Simulation summary

Task: estimate the HSE06 result for Si_Hf–Si_Hf in zircon-type HfO4Si (in its lowest form at each charge) (remark: it may have changed its form; not checked against measurements).
Answer: strain-induced shift in formation energy under -2% in-plane biaxial strain on (001), charge state q = 0 -522 meV